Computed values

formula  case  functional  remark  result
MoCp2Cl2 adsorbed on Mo(110) precovered with 9.1 O per nm²  in-plane cell area 1.75 nm²  optB88-vdW//rev-vdW-DF2  the same calculation in rev-vdW-DF2 missed its lab check on clean surfaces  adsorption energy (negative if bound) -2.63 eV
adsorbed AlH₂F on Al-terminated Ni₂Al₃(101̄1)  -  RPBE//rev-vdW-DF2  the same calculation in rev-vdW-DF2 missed its lab check  adsorption energy (negative if bound) -1.86 eV; formation energy (against Al(s), HF(g) and H2(g)) -2.28 eV
AlCl2I adsorbed on Al/Cu-terminated θ-CuAl2(101)  -  optB88-vdW//rev-vdW-DF2  the same calculation in rev-vdW-DF2 missed its lab check  adsorption energy (negative if bound) -1.73 eV; formation energy (against Al(s), HCl(g), HI(g) and H2(g)) -4.89 eV
H₂ on Cl-covered, Si-terminated TiSi₂(111) (C54 phase, Cl coverage 10.3 nm⁻²)  in-plane cell area 1.36 nm²  rev-vdW-DF2  this method missed its lab check on clean surfaces; the surface itself rearranges; the layer rearranges into a lower form than its reference; an adsorbed state may be short-lived; the layer has a lower arrangement that the search missed; may include a further rebuilding of the surface  adsorption energy (negative if bound) -0.09 eV; change in adsorption energy from the clean surface (positive if weaker) -0.03 eV